A neutral gallium vacancy (VGa) in ordered Ga0.5Al1.5NAs in Pm, monoclinic (32-atom supercell) was studied in DFT-r2SCAN, where its max. displacement of host atoms equals 0.461 Å.
Neutral oxygen at an interstitial site (O(i)) in In2GaAl3Sb6 in Pm, monoclinic (24-atom supercell) was studied in DFT-r2SCAN, where its max. displacement of host atoms equals 0.523 Å.
The neutral nitrogen self-interstitial (N(i)) in Ca2VN3 in Cmc21, orthorhombic (36-atom supercell) was studied in DFT-r2SCAN, where its max. displacement of host atoms equals 0.298 Å.
A neutral carbon vacancy (VC) (next to 2 Si) in ordered Sn0.5Si3.5C in Cm, monoclinic (30-atom supercell) was studied in DFT-r2SCAN, where its max. displacement of host atoms equals 0.294 Å.
A neutral O interstitial in UB2 in P6/mmm (36-atom cell) was studied in DFT-r2SCAN, where its max. displacement of host atoms equals 0.247 Å.
The neutral palladium self-interstitial (Pd(i)) in Ca2ZrPd9 in P4/mmm, tetragonal (24-atom supercell) was studied in DFT-r2SCAN, where its max. displacement of host atoms equals 0.983 Å.
Within DFT-r2SCAN, a neutral yttrium-on-scandium antisite (YSc) in Y2Sc2BBr5 in C2/m, monoclinic (30-atom supercell) is found to have a max. displacement of host atoms of 0.133 Å.
Within r2SCAN+D3(BJ), a neutral H interstitial in Sr2SnI6 in R-3m (36-atom cell) is found to have a max. displacement of host atoms of 0.213 Å.
Within DFT-r2SCAN, a neutral H interstitial in RbMgIrCl6 in P312 (27-atom cell) is found to have a max. displacement of host atoms of 1.099 Å.
Within DFT-r2SCAN, neutral hydrogen at an interstitial site (H(i)) in Ba2Sr2Pd in P4/mmm, tetragonal (30-atom supercell) is found to have a max. displacement of host atoms of 0.164 Å.
Within DFT-r2SCAN, neutral hydrogen at an interstitial site (H(i)) in Mn2NiGe in P4/mmm, tetragonal (32-atom supercell) is found to have a max. displacement of host atoms of 0.049 Å.
Within DFT-r2SCAN, a neutral gallium vacancy (VGa) (5-fold site) in Y4FeGa12 in Im-3m, cubic (34-atom supercell) is found to have a max. displacement of host atoms of 0.102 Å.
A neutral K interstitial in K2Hg2AsSb in P3m1 (24-atom cell) was studied in DFT-PBEsol, where its max. displacement of host atoms equals 1.249 Å.
Within DFT-r2SCAN, neutral hydrogen at an interstitial site (H(i)) in ordered Ge0.9Si0.1 in I-4, tetragonal (40-atom supercell) is found to have a max. displacement of host atoms of 0.437 Å.
The neutral zinc self-interstitial (Zn(i)) in SrZn3Sb3 in R-3, rhombohedral (28-atom supercell) was studied in DFT-r2SCAN, where its max. displacement of host atoms equals 0.308 Å.
Neutral hydrogen at an interstitial site (H(i)) in BaPdSn in P213, cubic (24-atom supercell) was studied in DFT-r2SCAN, where its max. displacement of host atoms equals 0.220 Å.
Neutral nitrogen at an interstitial site (N(i)) in SrPdRhGe2 in P4/nmm, tetragonal (30-atom supercell) was studied in DFT-r2SCAN, where its max. displacement of host atoms equals 0.269 Å.
Neutral carbon at an interstitial site (C(i)) in Mo2N3 in Cm, monoclinic (30-atom supercell) was studied in DFT-r2SCAN, where its max. displacement of host atoms equals 0.596 Å.
Within DFT-PBEsol, neutral hydrogen at an interstitial site (H(i)) in MgCu2-type YbFe2 (24-atom supercell) is found to have a max. displacement of host atoms of 0.101 Å.
Within DFT-r2SCAN, the neutral phosphorus self-interstitial (P(i)) in ordered In0.125Ga0.625Al0.25P in Pm, monoclinic (32-atom supercell) is found to have a max. displacement of host atoms of 0.663 Å.
Within DFT-PBEsol, neutral hydrogen at an interstitial site (H(i)) in HfAgZn in I4mm, tetragonal (27-atom supercell) is found to have a max. displacement of host atoms of 0.154 Å.
The neutral yttrium self-interstitial (Y(i)) in YMoN3 in Ama2, orthorhombic (30-atom supercell) was studied in DFT-r2SCAN, where its max. displacement of host atoms equals 0.812 Å.
Neutral hydrogen at an interstitial site (H(i)) in Mn2CuGe in P4/mmm, tetragonal (32-atom supercell) was studied in DFT-r2SCAN, where its max. displacement of host atoms equals 0.063 Å.
Within r2SCAN+D3(BJ), the neutral platinum self-interstitial (Pt(i)) in PtSeTe in P3m1, trigonal (45-atom supercell) is found to have a max. displacement of host atoms of 0.231 Å.